r²SCAN's bands fitted to HSE06's (with spin-orbit coupling) gives BiO$_6$ScTe [P-31c] an E$_{CBM}$ − E$_{VBM}$ of the bands used (HSE06+SOC) of 3.10 eV.
AMSET (on r²SCAN's bands) predicts that ilmenite-type MgSnO3 [R-3] has an electron drift mobility in the photodiode of 226.8 cm²/Vs and a photodiode hole mobility μ$_h$ of 8.8 cm²/Vs.
r²SCAN+rVV10 predicts that the niobium gallium carbide Nb$_4$GaC$_3$ [P6$_3$/mmc] has a theoretical bandgap of 0.00 eV.
PBEsol, with independent particles gives Ba2NiGa [R3m] (gap: HSE06, wavelength: 193, period: 100, width: 30, height: 150) a film refractive index at 193 nm of 1.11 and an optical constant k of the film at 193 nm of 1.28.
r²SCAN predicts that the (301) surface plane of intermetallic Fe$_8$Co [I4/mmm] has a work function Φ of 4.91 eV.
r²SCAN+rVV10 predicts that the praseodymium silver telluride Pr$_4$AgTe$_3$ [Cmmm] has a ΔE$_f$ of -1.33 eV atom⁻¹.
r²SCAN gives V2AlC MAX phase [P63/mmc] a phonon-limited resistivity at 300 K along the most conductive direction (r2SCAN) of 13.79 μΩ cm.
r²SCAN+U predicts that orthorhombic MnNaO$_2$ has a ΔE$_f$ of -2.05 eV atom⁻¹.
r²SCAN gives MgCd2O3 [Cmcm] a density of 5.92 g/cm^3, an energy relative to the most stable decomposition products of 93 meV atom⁻¹ and an atomization energy per atom of 3.79 eV atom⁻¹.
r²SCAN+rVV10 predicts that HfSTe [P3m1] has a ΔE$_f$ of -1.37 eV atom⁻¹.
Boltzmann equation in r²SCAN predicts that the yttrium gallium sulfide Y$_3$GaS$_6$ [Cmc2$_1$] has an off-diagonal fraction κ$_{OD}$/κ$_L$ at 300 K (BTE, r2SCAN) of 7.00 %, a κ$_{ph}$ anisotropy ratio (max/min, 300 K, r2SCAN-BTE) of 1.48, a smallest principal value of the lattice thermal conductivity tensor at 300 K from the Boltzmann transport equation with r²SCAN of 2.72 W/m·K, a mean relative phonon linewidth at 300 K (BTE, r2SCAN) of 1.50 % and a r2SCAN BTE lattice thermal conductivity at 300 K, averaged over x, y and z of 3.49 W/m·K.
r²SCAN predicts that the calcium actinium silicide Ca$_3$Ac$_2$Si$_4$ [P2$_1$/c] has a density of 4.60 g/cm^3, an energy relative to the most stable decomposition products of -35 meV atom⁻¹ and an atomization energy per atom of 4.24 eV atom⁻¹.
r²SCAN+rVV10 gives the (010) surface plane of O$_{13}$Se$_4$Ta$_2$ [Pc] a surface formation energy of 0.71 J/m^2.
PBEsol against the same mixture relaxed again gives CNb$_3$Si [Cmcm] (compare: mixture) an energy above the competing phase assemblage at the GGA-PBEsol level of -11 meV atom⁻¹.
r²SCAN gives intermetallic HfIrCu [Cmcm] a ρ(300 K) of 23.3 μΩ cm.
PBEsol, with HSE06's band energies predicts that tetragonal TlInTe2 [I4/mcm] has a weighted mobility of holes of 30 cm²/Vs and an ab-plane hole mobility μ$_h$ for tetragonal, trigonal or hexagonal symmetry of 110 cm²/Vs.